Calculated properties

At the HSE06 level, CsPbCl3 [No. 198] shows a calculated band gap of 4.1 eV.
According to r2SCAN+U, CsTi2F7 [No. 123] has a formation energy of -3.6 eV/atom.
According to r²SCAN, HfOsP [P-62m] has a net magnetic moment of 0.0 μB/atom.
At the r2SCAN+U level, CoVO3 [No. 2] shows a volume of 10 Å³/atom.
According to HSEsol, Ag2TeS3 [No. 9] has a calculated least direct gap of 2.21 eV, a density of 5.35 g/cm³ and an energy above competing phases of -24 meV/atom.
At the r²SCAN level, Ni3N [R-3c] shows a volume of 10 Å³/atom.
According to r²SCAN, KCuF5 [No. 129] has a net magnetic moment of 0.0 μB/atom.
According to r²SCAN, V6IrSi [No. 200] has a formation energy of -0.5 eV/atom.